Computed values

Task: estimate the HISS result for Sn on Zn's site in zinc-blende ZnS [F-43m] (net spin 1 μB at charge +1 and 0 μB at charge 0) (remark: such values missed their lab check).
Answer: photoluminescence linewidth at 0 K for recombination of a conduction-band electron with the defect in charge state +1 0.27 eV and 0 K emission peak width (FWHM) for capture of a VBM hole by the 0 charge state 0.27 eV

Task: estimate the ωB97M-V//ωB97X-D3(BJ) result for the silylation channel of the gas-phase Al(CH<sub>3</sub>)<sub>2</sub>Cl + SiHCl<sub>3</sub> reaction leading to Al(SiCl<sub>3</sub>)(CH<sub>3</sub>)Cl + CH<sub>4</sub> (remark: not checked against measurements).
Answer: enthalpic barrier at 298 K from infinitely separated reactants along the singlet reaction path 143.0 kJ mol⁻¹

Task: estimate the DFT (r2SCAN) result for Ga-site Zn in β-gallium(III) oxide [C2/m, #12] (most stable geometry for each charge state) (remark: the supercell may bias an open shell's anisotropy; not checked against measurements).
Answer: formation energy shift per percent of tensile biaxial (001) strain, q = +1, at E<sub>F</sub> = E<sub>V</sub> -134 meV/% and strain derivative of the defect formation energy under uniaxial tension along [100], charge state +1, Fermi level at the VBM -71 meV/%

Task: estimate the r2SCAN+rVV10 result for InMe3 adsorbed on bare Si(100), with buckled dimers (p(2×2)) (coverage 0.85 × 10¹⁴ cm⁻², molecular state) (remark: at best metastable, as a reacted form is lower in r2SCAN+rVV10).
Answer: adsorbate net charge from Bader analysis -0.17 e and vacuum-level change caused by the adsorbate 0.33 eV

Task: estimate the optB88-vdW//rev-vdW-DF2 result for the reaction Rh(CH2CHCH2)* + H* → Rh* + CH3CHCH2* on Rh(111) (remark: this method puts whole depositions too far uphill).
Answer: ΔE<sub>rxn</sub> (species adsorbed separately) 0.48 eV

Task: estimate the RPBE result for a single Al adatom on TiN(111), with a full layer of O in the places of the next N (remark: the same calculation in r2SCAN+rVV10 missed its lab check on metal adatoms; an idealized termination).
Answer: adsorption energy referenced to the isolated gas-phase atom (negative if bound) -3.005 eV

Task: estimate the LC-ωPBE-D3(BJ)/SMD//B3LYP-D4 result for the breaking of the Ge-O bond in a cluster model of GeO<sub>2</sub>, Ge(OH)<sub>2</sub>F-OGe(OH)<sub>3</sub>, on reaction with H<sub>3</sub>PO<sub>4</sub> in the aqueous phase (3 additional explicit water molecules, 1 M etchant, associative mechanism) (remark: this method missed its lab check; the change with temperature is unreliable).
Answer: log10(k<sub>Eyring</sub>/s⁻¹) per bond at 80 °C with 1 mol/L etchant 5.6 and log10(k<sub>Eyring</sub>/s⁻¹) per bond at 160 °C with 1 mol/L etchant 4.6

Task: estimate the LC-ωPBE result for a Ga dangling bond (backed by three N) near the interface of Al2O3 on Al0.25Ga0.75N(0001) (0.9 Å into the Al0.25Ga0.75N from interface 1, the Ga face, (0001), of Al0.25Ga0.75N against Al2O3, total charge 0, reaction: Ga• + HF → Ga-F + H) (remark: one path at one site in one model; the released atom ends up bonded, not free; the reactants have a lower arrangement; not checked against measurements).
Answer: initial-state energy relative to the isolated neutral dangling bond and gas-phase HF 0.47 eV

Q: What does rev-vdW-DF2 give for Ti(N(CH3)2) adsorbed on Al-terminated Al3Ti(110) (remark: this method missed its lab check; the program warned about an electronic state)?
A: The ΔE<sub>form</sub> (ref. Ti(s), CH<sub>4</sub>(g), NH<sub>3</sub>(g), H<sub>2</sub>(g)) is 1.13 eV.

Task: estimate the harmonic transition-state theory on optB88-vdW//rev-vdW-DF2 result for the reaction Ru(dmpd)2* → Ru(CH3C(CH)CHC(CH2)CH3)(dmpd)* + H* on Ru(0001) precovered with 7.5 NH per nm² (1.59 nm² cell, dmpd: 2,4-dimethylpentadienyl) (remark: the same calculation in rev-vdW-DF2 missed its lab check on clean surfaces' barriers; the barrier may be too high, as the path starts above the reactants' lowest state; may be too fast, as any rise to the separated fragments isn't counted).
Answer: log10(k<sub>1</sub>/s⁻¹), forward step, T = 200 °C 6.1, log10(k<sub>1</sub>/s⁻¹), forward step, T = 300 °C 7.2, log10(k<sub>1</sub>/s⁻¹), forward step, T = 400 °C 8.0 and log10(s<sub>r</sub>) at 300 °C, with s<sub>r</sub> the reactive sticking coefficient without blocking by the layer -6.2

Q: What does optB88-vdW//r2SCAN+rVV10 give for the reaction RuO4 → RuO4* (in which the surface's Si-N bond parts) at a full inhibitor layer of trichloro(propyl)silane (bound by Si(nPr)Cl3 + H* → SiC3H7Cl2* + HCl; 2.6 per nm²), less one molecule per cell, on amorphous Si3N4 with 4.3 NH2 and 4.3 NH per nm² (1.16 nm² cell) (remark: not checked against measurements; a structure isn't fully relaxed; from a constrained structure, not a true saddle; its edge-sharing tetrahedra may be unusually reactive; its electronic state is in doubt; one patch of a glass that a learned potential made; the slab has a lower form)?
A: The transition-state level, with the zero of energy at the separated reactants is 2.94 eV, the activation energy from the adsorbed state is 3.56 eV and the TS energy on the inhibited surface relative to that on the uninhibited surface, each at its best site is 2.76 eV.

Task: estimate the transition-state theory on ωB97M-V//r2SCAN+rVV10 result for the reaction [C7H18NO2Si]* + Ru(tmm)(CO)3 → [C7H18NO2Si]Ru(tmm)(CO)2* + CO (Ru(tmm)(CO)3 = tricarbonyl(trimethylenemethane)ruthenium) at a full inhibitor layer of (3-aminopropyl)triethoxysilane (bound by APTES + H* → SiC7H18NO2* + C2H6O; 1.4 per nm²), less one molecule per cell, on amorphous SiO<sub>2</sub> with 4.1 OH per 100 Å² of surface (1.45 nm² slab cell, gas phase at 10 Pa) (remark: not checked against measurements; an unconfirmed saddle; one patch of a glass that a learned potential made; the slab has a lower form; with estimated vibrations).
Answer: log10[k(250 °C)/s⁻¹] for the adsorbed precursor state reacting -9.6

Q: What does LC-ωPBE-D3(BJ)/SMD//B3LYP-D4 give for the aqueous cleavage of the Si-H bond of Si(GeH3)2(SiH3)-H (a cluster model of SiGe) by OH⁻ (3 further explicit waters, etchant at 1 mol/L, associative path) (remark: this method missed its lab check)?
A: The Gibbs free energy of activation ΔG‡ at 25 °C for the greatest climb from the reactants or any previously reached minimum is 88.4 kJ mol⁻¹ and the log10(k<sub>Eyring</sub>/s⁻¹) per bond at 25 °C with 1 mol/L etchant is -2.7.

Task: estimate the CCSD(T)//ωB97X-D3(BJ) result for the gas-phase dissociative electron attachment e⁻ + SeH(NHMe) → SeH⁻ + NHMe (remark: not checked against measurements).
Answer: thermodynamic energy threshold E<sub>thr</sub> at 0 K 0.07 eV

Task: estimate the DFT (r2SCAN) result for a Zn atom (bonded to 3 O; to 4 O without the defect; 1.99 Å from the defect) at an O vacancy (charge 0; the missing O was bonded to 1 In, 1 Ga and 2 Zn; nearest metals In at 1.9 Å, Zn at 2.0 Å, Zn at 2.2 Å, Ga at 2.3 Å and Zn at 3.6 Å) in low-density a-InGaZnO<sub>4</sub> (ρ = 5.53 g/cm³) (remark: not checked against measurements; a learned potential made the glass; with the core hole its sign may differ).
Answer: Zn 1s binding energy shift in the initial-state approximation, relative to the Zn mean in the pristine film 0.64 eV and initial-state contribution to the Zn 1s binding energy shift, referenced to the same atom with no defect present 0.46 eV

Task: estimate the DFT (PBEsol) result for strontium nickel germanide (SrNi<sub>3</sub>Ge<sub>2</sub>) [P6<sub>3</sub>/mmc, #194] (remark: not checked against measurements).
Answer: product of bulk resistivity and electron mean free path for current along a, with constant mean free path 8.93 ×10⁻¹⁶ Ω m², ρ₀λ product along c (constant mean free path approximation) 89.3 ×10⁻¹⁶ Ω m² and direction-averaged ρ₀λ product (constant mean free path approximation) 12.8 ×10⁻¹⁶ Ω m²

Q: What does r2SCAN+rVV10//rev-vdW-DF2 give for the reaction C2H4* → CH2CH* + H* on Mo/N-terminated β-Mo2N(001) (remark: not checked against measurements)?
A: The ΔE<sub>rxn</sub> (species adsorbed separately) is 0.05 eV.

Task: estimate the RPBE-D3//r2SCAN+rVV10 result for Mo(NtBu)2(NMe2)2 adsorbed on Si0.5Ge0.5(100)-(2×1), with one H on each dimer atom (coverage 0.41 × 10¹⁴ cm⁻², molecular state) (remark: not checked against measurements; one random arrangement of the alloy).
Answer: E<sub>slab</sub>+ads − E<sub>slab</sub> − E<sub>ads</sub>,free -0.66 eV

Task: estimate the r2SCAN+rVV10//rev-vdW-DF2 result for the reaction CH2C(N)CH2O* → CH2C(CH2)N* + O* on Cu(111) (remark: not checked against measurements).
Answer: ΔE<sub>rxn</sub> (species adsorbed separately) 0.36 eV

Q: What does r2SCAN+SOC + Boltzmann transport with a constant relaxation time give for ScAg<sub>4</sub> intermetallic [I4/m, #87] (crystal structure from r2SCAN) (remark: the same calculation in r2SCAN missed its lab check on Hall coefficients for a constant mean free path; a component's sign depends on the scattering that is assumed)?
A: The ordinary Hall coefficient R<sub>0</sub> at 295 K in a weak field parallel to a (negative for electron-like carriers) is 0.891 ×10⁻¹⁰ m³/C, the ordinary part of the weak-field Hall coefficient at 295 K for H//c (R<sub>H</sub> < 0 if electron-like) is -0.950 ×10⁻¹⁰ m³/C and the 295 K ordinary Hall coeff. (low field, avg. over directions, − for electrons, + for holes) is 0.277 ×10⁻¹⁰ m³/C.

Task: estimate the transition-state theory on r2SCAN+rVV10 (no better than guessing on published processes) result for the initial uptake of bis(ethylcyclopentadienyl)ruthenium after the inhibitor pyridine (100 Pa; a layer with a one-molecule gap in each cell wherever it stays) on bare Mo(110) versus methylated amorphous SiO2 (a model of SiOCH), with 2.8 Si-CH3 and 1.4 OH per nm² (precursor at 10 Pa) (remark: this method missed its lab check on sticking probabilities; first steps on ideal surfaces, not a film's selectivity; one patch of a glass that a learned potential made; the slab may have a lower form; this approach missed its lab check on selectivity; uptake on Mo(110) may be too high; uptake on SiOCH may be too high).
Answer: log10 of the uptake selectivity for Mo(110) over SiOCH (ratio of rates) at 250 °C 12.6 and log10 of the uptake selectivity for Mo(110) over SiOCH (ratio of rates) at 350 °C 9.7

Q: What does RPBE//r2SCAN+rVV10 give for the etch reaction MgCl2(s) + 2 NH3(g) → Mg(NH2)2(g) + 2 HCl(g) of bulk MgCl2 [R-3m] (remark: only r2SCAN+rVV10 has a lab check's verdict)?
A: The overall reaction energy per atom removed is 4.50 eV.

Task: estimate the hybrid DFT (HSE06) result for Ge on N's site in wurtzite GaN [P63mc] (charge 0, spin 1/2, about C1 symmetry, nucleus: Ga with 3 N at 1.91 to 1.93 Å and 1 Ge at 2.33 Å, 2.33 Å from the atom with the most spin) (remark: the isotropic part lacks core polarization).
Answer: ⁶⁹Ga isotropic hyperfine coupling 216 MHz and Ga-69 dipolar hyperfine constant A<sub>dip</sub> (A∥ = A<sub>iso</sub> + 2A_dip) 65.3 MHz

Task: estimate the rev-vdW-DF2 result for HfBr4 adsorbed on W(110), with half a layer of O in threefold hollows (2×1) (coverage 0.88 per nm², intact) (remark: partly dissociated, with a bond stretched by over 18%).
Answer: shortest Hf(adsorbate)-O(surface) bond length 2.04 Å

Q: What does harmonic transition-state theory on rev-vdW-DF2 give for the reaction AlH(CH3)Cl* → AlHCl* + CH3* on Al/Ir-terminated IrAl(110) (remark: this method missed its lab check on barriers)?
A: The log10 of the fraction of gas-phase collisions with the surface that lead to reaction at 300 °C is 0.0.

Task: estimate the B3LYP-D4/C-PCM with no outer waters result for [MgF(OH)(H<sub>2</sub>O)<sub>4</sub>] in water (singlet state, distorted octahedral geometry).
Answer: largest harmonic wavenumber 3841 cm⁻¹

Q: What does HSE06 + Boltzmann transport with a constant relaxation time give for Sc<sub>2</sub>RuIn intermetallic [P4/mmm, #123] (crystal structure from r2SCAN) (remark: the same calculation in r2SCAN missed its lab check on Hall coefficients for a constant mean free path)?
A: The ordinary Hall coefficient R<sub>0</sub> at 295 K in a weak field parallel to a (negative for electron-like carriers) is 2.49 ×10⁻¹⁰ m³/C, the ordinary part of the weak-field Hall coefficient at 295 K for H//c (R<sub>H</sub> < 0 if electron-like) is 6.20 ×10⁻¹⁰ m³/C and the 295 K ordinary Hall coeff. (low field, avg. over directions, − for electrons, + for holes) is 3.72 ×10⁻¹⁰ m³/C.

Task: estimate the PBEsol on r2SCAN+rVV10 geometries result for Ruddlesden-Popper Sr2TiO4 with 4 Ba for Sr in 4 formula units (lowest arrangement found, stress-free, space group P4/nmm, the ideal Ruddlesden-Popper cell's axes a ≤ b) (remark: this method missed its lab check).
Answer: optical relative permittivity parallel to a 5.25, electronic dielectric constant ε<sub>∞</sub> along b 5.25 and ε^∞_cc 4.92

Task: estimate the ωB97M-V//ωB97X-D3(BJ) result for the gas-phase ion-pair formation e⁻ + PhSH → Ph⁺ + SH⁻ + e⁻ (parent molecule: benzenethiol) (remark: not checked against measurements).
Answer: thermodynamic energy threshold E<sub>thr</sub> at 0 K 9.56 eV

Task: estimate the hybrid DFT (HSE06) result for Mg-site B in magnesium oxide (most stable geometry for each charge state) (remark: the supercell may bias an open shell's anisotropy; not checked against measurements).
Answer: change in defect formation energy at -1.5% volumetric strain under hydrostatic deformation, charge state 0 38 meV, change in defect formation energy at +1.5% volumetric strain under hydrostatic deformation, charge state 0 -43 meV, ΔE<sub>f</sub> at -2% biaxial strain in the (001) plane, lowest-energy defect orientation, q = 0 43 meV, ΔE<sub>f</sub> at +2% biaxial strain in the (001) plane, lowest-energy defect orientation, q = 0 -107 meV, strain-induced shift in formation energy for the lowest-energy defect orientation, uniaxial stress along [110], -1% strain, q = 0 -18 meV and strain-induced shift in formation energy for the lowest-energy defect orientation, uniaxial stress along [110], +1% strain, q = 0 -52 meV

Task: estimate the CCSD(T)//ωB97X-D3(BJ) result for gaseous BHF2 (name: difluoroborane) (remark: not checked against measurements; DFT may falsely share the charge between the ion's pieces).
Answer: adiabatic ionization energy (the cation is much stretched) 13.02 eV

Task: estimate the r2SCAN+rVV10//rev-vdW-DF2 result for CHOH* ⟶ HCO* + H* at the Si-terminated (011) facet of PtSi (lattice constants b < a < c) (remark: not checked against measurements).
Answer: ΔE<sub>rxn</sub> (species adsorbed separately) -0.91 eV